DFT results

formula & system & theory & remark & O 1s XPS binding energy shift (initial-state approximation) referenced to the mean of all O sites in the defect-free film [eV] & initial-state O 1s core-level shift (CLS) from the same atom's binding energy in the pristine structure [eV] \\
\hline
amorphous indium gallium zinc oxide with an atomic ratio of In:Ga:Zn = 3:1:2 & O atom (bonded to 3 In; to 3 In and 1 Zn without the defect; 2.29 Å from the defect) at an O vacancy holding two H (charge +2; as one H on metal and a hydroxyl; the missing O was bonded to 2 In and 1 Ga; nearest metals Ga at 1.8 Å, In at 2.2 Å, In at 2.4 Å, Ga at 3.4 Å and Zn at 3.5 Å) & DFT (r2SCAN) & not checked against measurements; a learned potential made the glass; without the cell's charged background, about 0.2 eV higher per unit of positive charge; with the core hole its sign may differ & 0.05 & 0.56 \\